First-principles data

* gaseous HfCp2Me, name: bis(cyclopentadienyl)(methyl)hafnium: ωB97M-V//ωB97X-D3(BJ) (remark: not checked against measurements; more diffuse functions might bind the anion more) adiabatic electron affinity 0.09 eV, anion vertical detachment energy 0.16 eV
* monoclinic Hf0.5Zr0.5O2 of space group P21/c doped with Ta at a 6.25% cation-site fraction and N at a 3.12% anion-site fraction, stress-free, one quasi-random Hf15Zr15Ta2O62N2 cell: DFT-PBEsol (remark: not checked against measurements) mean optical permittivity 5.30
* monoclinic P21/c Hf0.5Zr0.5O2 with 12.5% cation-site La doping and 3.12% of O sites vacant for charge compensation, clamped to the polar phase's (111) plane at +2% biaxial strain, in its own lowest orientation, one quasi-random Hf14Zr14La4O62 cell: r²SCAN+rVV10 density 7.867 g/cm³, effective polar phonon frequency 311 cm-1
* Ir(CH2CHCH2)3 on CH3C-precovered Ir(111) (3.7 CH3C/nm²), 1.61 nm² cell: RPBE//rev-vdW-DF2 (remark: the same calculation in rev-vdW-DF2 missed its lab check on clean surfaces; it binds differently on the clean surface) change in adsorption energy from the clean surface (positive if weaker) 0.82 eV
* atom of sulfur replacing scandium at the coincidence interface joining the (111) face of Al3Sc to the (0001) face of titanium, one solute atom per 0.87 nm², matched at 1:4 surface cells, rotated by 0°, Ti strained by -1.6% and -1.6%: DFT-PBEsol (remark: the same calculation in r2SCAN missed its lab check; an idealized interface, with no sites tried inside the Ti; the conductor would break within itself first) Rice-Wang change in the work of separation per solute atom (negative if embrittling) (solute on the Ti fracture surface) -0.76 eV
* clean TiSi2(001) with the C54 structure, MoO2Cl2 adsorbed on a full inhibitor layer of ethanol (bound by EtOH → C2H5O* + H*; 5.1 per nm²), 1.57 nm² cell, gas at 10 Pa: transition-state theory on optB88-vdW//r²SCAN+rVV10 (remark: not checked against measurements; it binds more strongly between the inhibitors; rates may be too high at low temperature; the slab has a lower form; with estimated vibrations) log10 of the equilibrium fractional coverage by the intact molecule, ignoring reactions (400 °C) -8.3
* alpha-quartz SiO2 (P3221), C on Si's site next to N on O's site, charge 0, spin 1/2, about C1 symmetry, nucleus: Si with 4 O at 1.61 to 1.64 Å, 3.62 Å from the atom with the most spin: DD-PBE0 on HSE06 geometries (remark: the isotropic part lacks core polarization) isotropic ²⁹Si hyperfine coupling a -2.75 MHz, axial ²⁹Si hyperfine coupling b (A∥ = a + 2b) -0.68 MHz
* gas-phase reaction Fe(CO)3 → Fe(CO)2 + CO: ωB97M-V//PBE0-D3(BJ) (remark: this method missed its lab check; spin-contaminated) bond dissociation enthalpy at 298 K 117.1 kJ/mol, Gibbs energy of reaction at 298 K and 1 bar 75 kJ/mol, Gibbs energy of reaction at 500 K and 1 bar 45 kJ/mol, Gibbs energy of reaction at 700 K and 1 bar 16 kJ/mol
* Cu adatom on Al/Cu-terminated D513 Cu2Al3(11-20), ideal cut: RPBE (remark: the same calculation in r2SCAN missed its lab check on pure metals' adatoms; this ideal face wouldn't be stable in equilibrium; the path runs obliquely to this direction) migration barrier (along [001]) 1.37 eV, migration barrier (across [001]) 1.37 eV
* a 5-layer stack of MoS2 in AbA BcB CbC BcB CaC stacking, sites lettered from the bottom, anions in capitals: optB86b-vdW (remark: not checked against measurements) spacing between the facing atomic planes of layers 1 and 2 (from the bottom) 3.038 Å, spacing between the facing atomic planes of layers 2 and 3 (from the bottom) 3.058 Å, spacing between the facing atomic planes of layers 3 and 4 (from the bottom) 3.059 Å, spacing between the facing atomic planes of layers 4 and 5 (from the bottom) 3.039 Å
* (010) YF3, reaction YH2* + F* + H2(g) → YH3* + HF(g) at a top Y atom (originally bonded to 8 F), 1.66 nm² cell: RPBE//r²SCAN+rVV10 (remark: not checked against measurements) reaction energy of the ligand's uptake 2.16 eV
* monoclinic hafnium dioxide (No. 14), chromium substitutional on hafnium (Cr_Hf): DFT-HSE06 (remark: this method missed its lab check on levels) zero phonon line (electron capture at charge 0) 4.22 eV, relaxation energy (electron capture at charge 0) 1.20 eV, mean phonon energy (electron capture at charge 0) 79 meV, lower bound on the Huang Rhys factor (electron capture at charge 0) 15.2, classical barrier to nonradiative capture (electron capture at charge 0) 1.89 eV, emission peak if radiative (electron capture at charge 0) 3.02 eV
* the gas-phase dissociative electron attachment e⁻ + TiF2(NMe2) → TiF(NMe2) + F⁻: ωB97M-V//ωB97X-D3(BJ) (remark: not checked against measurements) thermochemical threshold energy at 0 K 3.20 eV
* rutile germanium oxide (No. 136), nitrogen-nitrogen pair (N_O–N_O), charge +2, atom: N with 1 N at 1.24 Å and 2 Ge at 1.87 to 2.12 Å, part of the defect: DFT-r2SCAN Bader charge of N (ground state) -0.61 e
* gaseous AlH2(NHtBu)⁺, doublet, cation of: (tert-butylamido)dihydridoaluminium: ωB97X-D3(BJ) zero-point energy 4.113 eV
* InGaZnO4 in a low-density amorphous state at 5.24 g/cm³, O atom (neighbours Ga at 1.94 Å (which has 3 O), Zn at 1.95 Å (4 O), In at 2.04 Å (5 O); 2.61 Å from the defect) at an O vacancy holding one H (charge -1; as H on metal; the missing O was bonded to 2 Ga and 1 Zn; nearest metals Ga at 1.4 Å, Ga at 1.4 Å, Zn at 1.9 Å, Ga at 3.8 Å and In at 3.8 Å): r²SCAN ΔSCF (remark: not checked against measurements; a learned potential made the glass; metals trap two of the electrons, and in HSE06 such forms are almost never as stable as charge +1; without the cell's charged background, about 0.2 eV higher per unit of positive charge) core-level O 1s binding-energy shift (relative to its element's mean in the defect-free film) -0.46 eV
* B-tantalum(V) oxide (No. 15), argon interstitial (Ar_i), in the growth that favours it most, with chemical potentials relative to the elements of 0 eV for Ar: r²SCAN with HSE06 band edges (remark: a lower state may be missing; not checked against measurements) formation energy with Fermi level at valence band top (charge +2) 1.75 eV, formation energy with Fermi level at valence band top (charge +1) 3.57 eV, formation energy with Fermi level at valence band top (charge 0) 4.93 eV, formation energy with Fermi level in mid gap 4.93 eV
* amorphous 1:3:2 indium-gallium-zinc oxide, Zn atom (bonded to 4 O; 2.94 Å from the defect) at an O vacancy holding two H (charge +2; as one H on metal and a hydroxyl; the missing O was bonded to 1 In, 1 Ga and 2 Zn; nearest metals Ga at 1.7 Å, Zn at 2.1 Å, Zn at 2.3 Å, In at 2.8 Å and Ga at 3.5 Å): DFT-r2SCAN (remark: such values missed their lab check; a learned potential made the glass) quadrupole coupling C_Q of ⁶⁷Zn 18.5 MHz, field-gradient asymmetry η 0.77
* amorphous 2:2:1 indium-gallium-zinc oxide, O atom (of a hydroxyl; neighbours Ga at 1.92 Å (which has 5 O), Zn at 2.00 Å (4 O); H at 0.995 Å; 1.0 Å from the defect) at interstitial H (charge +1; as a hydroxyl; nearest metals Ga at 2.3 Å, Zn at 2.5 Å, Zn at 2.9 Å, In at 3.0 Å and In at 3.1 Å): r²SCAN with half a core hole (remark: such values missed their lab check; a learned potential made the glass) shift of the onset of the O K-edge absorption (relative to the same atom without the defect) 1.93 eV, shift of the centroid of the O K-edge absorption (relative to the same atom without the defect) 1.22 eV
* hydrogenated amorphous silicon nitride (SiN:H) with 20% H (modelled as Si44N62H26), one H2O molecule, at one cell's bottleneck, centred 0.62 Å from the nearest atom of the undisturbed glass, closest contact H to H 1.40 Å: transition-state theory on r²SCAN+rVV10 (remark: not checked against measurements; the glass is a bond-switching model; may hold only below about 10^1 Pa; for the intact gas, which may also react with the glass; uncertain by an order of magnitude or more; a real film may be far more permeable) log10 of the permeability in mol/(m s Pa) (that cell's, dilute gas, 25 °C) -44.0
* bare (111) face of copper, reaction [C5H4N]* + Ru(EtCp)2 → EtCp* + [C5H4N]Ru(EtCp)* (Ru(EtCp)2 = bis(ethylcyclopentadienyl)ruthenium) at a full inhibitor layer of pyridine (bound by pyridine → C5H4N* + ½ H2; 4.7 per nm²), less one molecule per cell,, 1.48 nm² cell, gas at 10 Pa: transition-state theory on rev-vdW-DF2//r²SCAN+rVV10 (remark: not checked against measurements; from a constrained structure, not a true saddle; with estimated vibrations) log10 of the rate constant of the reaction from the adsorbed state in s⁻¹ (250 °C) -32.5
* polar orthorhombic (Pca21) Hf0.5Zr0.5O2, (111) film at +2% biaxial strain, one quasi-random Hf16Zr16O64 cell, uniform polarization reversal with oxygen crossing the cation planes, through Pbcm: r²SCAN+rVV10 (remark: this method missed its lab check; real films switch at far lower fields) intrinsic coercive field from the path's steepest slope (forward) 16.0 MV/cm, intrinsic coercive field from the path's steepest slope (backward) 16.2 MV/cm
* diamond cubic elemental silicon (No. 227), boron-indium pair (B_Si–In_Si), charge -1, spin 1/2, about C3v symmetry, nucleus: Si with 4 Si at 2.36 to 2.39 Å, 3.54 Å from the atom with the most spin, mean of 3 alike: DD-PBE0 on HSE06 geometries (remark: the isotropic part lacks core polarization) isotropic ²⁹Si hyperfine coupling a -27.1 MHz, axial ²⁹Si hyperfine coupling b (A∥ = a + 2b) -6.34 MHz
* an extra Na atom in amorphous Nb2O5, Fermi level at mid-gap: DFT-r2SCAN (remark: not checked against measurements; a learned potential made the glass) most stable charge state 1 e